Calculated properties

formula & space group & functional & remark & net spin moment [μB per atom] & measured \\
\hline
ZrCl$_{3}$ & P6$_{3}$/mcm, #193 & vdW-DF-cx & - & 0.00 & - \\
scheelite-type EuWO$_{4}$ & - & r2SCAN+D3 & D3 may have made this false & 1.17 & - \\
TiBr$_{2}$ & P-3m1, #164 & revPBE & in its own antiferromagnetic order & 0.00 & - \\
HoRh & Pm-3m & B3LYP & 4f moments left out & 0.00 & - \\
IrO$_{2}$ & P4$_{2}$/mnm, #136 & SCAN & in its own antiferromagnetic order & 0.00 & - \\
antiperovskite Fe$_{4}$N & - & DFT (PBE) & - & 1.98 & saturation moment per atom 1.77 μB \\
hexagonal CrH & P63/mmc & DFT (LDA) & - & 0.00 & - \\
Eu$_{3}$S$_{4}$ & I-43d, #220 & BEEF-vdW & - & 2.71 & - \\